formula	symmetry	case	method	result
TiCo4Ir	F-43m	193Ir Mössbauer spectrum	r2SCAN meta-GGA	Ir IS vs. Ir metal 0.34 mm/s; Ir quadrupole splitting 0.00 mm/s
Hf2CuIn	P4/mmm	-	r2SCAN meta-GGA	closest Hf–Cu contact distance 2.80 Å; minimum In–In interatomic distance 3.09 Å
Ca$_{2}$Rh$_{2}$Zn$_{15}$	R$\bar{3}$m	-	r2SCAN meta-GGA	real part of the dielectric function at 633 nm -13; imaginary dielectric function ε$_{2}$(633 nm) 19
Cs$_{2}$MnRhS$_{4}$	C2/c	-	r²SCAN+rVV10	m$_{e}$* 2.60 m_0
C$_{14}$H$_{12}$ClN$_{3}$OS	P$\bar{1}$	-	HSE06 hybrid DFT	calculated minimum direct energy gap 3.39 eV; calculated energy gap including spin-orbit interaction 3.34 eV
TaNbGe$_{2}$As$_{2}$	P4mm	-	r2SCAN meta-GGA	11 component of the elastic stiffness tensor in Voigt notation 269 GPa; 12 component of the elastic stiffness tensor in Voigt notation 93.7 GPa; 13 component of the elastic stiffness tensor in Voigt notation 77.3 GPa; 33 component of the elastic stiffness tensor in Voigt notation 348 GPa; 44 component of the elastic stiffness tensor in Voigt notation 84.6 GPa; 66 component of the elastic stiffness tensor in Voigt notation 125 GPa
TlCmS$_{2}$	R$\bar{3}$m	-	r²SCAN+rVV10	m$_{e}$* 0.96 m_0
Hf$_{5}$RhSb$_{2}$	I4/mcm	121Sb nuclear gamma resonance (NGR) spectrum	r2SCAN meta-GGA	antimony isomer shift referenced to InSb 2.32 mm/s; Sb quadrupole coupling constant -6.61 mm/s; electric field gradient V$_{zz}$ at Sb 15.1 ×10²¹ V/m²; electric field gradient asymmetry η at the antimony nucleus 0.62
YScNi$_{2}$	P4/mmm	-	r2SCAN meta-GGA	free-carrier plasma energy without interband screening 5.87 eV; lowest principal unscreened plasma frequency 5.81 eV; energy of the lowest plasmon mode 12.64 eV; localized surface plasmon resonance quality factor −ε$_{1}$/ε$_{2}$ at 633 nm 0.13; solar energy absorption of an opaque layer 41 %; luminous transmittance of a 10 nm thick film 40 %
YHfRh	C2/m	-	r2SCAN meta-GGA	saturation magnetization 0.064 T; P(E$_{F}$) 5 %
SrZnOSe	P6$_{3}$mc	-	r²SCAN with spin–orbit coupling	hole-band spin splitting 0.00 meV; SOC-induced conduction-band spin splitting 1 meV; spin-splitting strength α in the conduction band 0.13 eV Å
La$_{2}$HfSe$_{5}$	Pnma	-	r2SCAN meta-GGA	m$_{e}$* (DOS) 0.76 m_0; effective DOS N$_{c}$ (T = 300 K) 1.7e+19 per cm³; energy separation to the next conduction band 0.30 eV; m$_{h}$* 0.52 m_0; hole density-of-states effective mass 0.54 m_0; effective density of states for holes at T = 300 K 1e+19 per cm³